{"compound": "Hg3O5As", "space_group": "P2_1/c", "method": "r2SCAN", "energy of formation [eV/atom]": -0.80}
{"compound": "MgBaSbF", "space_group": "P4/nmm", "method": "r2SCAN", "energy of formation [eV/atom]": -2.21}
{"compound": "Zr3PdGa3", "space_group": "Cmcm", "method": "r2SCAN", "energy of formation [eV/atom]": -0.69}
{"compound": "Ti2HfN4", "space_group": "Pnma", "method": "r2SCAN", "energy of formation [eV/atom]": -1.69}
{"compound": "sulvanite-type Cu3NbS4", "space_group": "P-43m", "method": "HSE06", "energy of formation [eV/atom]": -0.74}
{"compound": "Cs3P2", "space_group": "C2/c", "method": "r2SCAN+rVV10", "energy of formation [eV/atom]": -0.52}
{"compound": "AlCu2Se3", "space_group": "Cc", "method": "r2SCAN", "energy of formation [eV/atom]": -0.58}
{"compound": "Zr16Bi15AsO56", "space_group": "R-3m", "method": "r2SCAN", "energy of formation [eV/atom]": -2.54}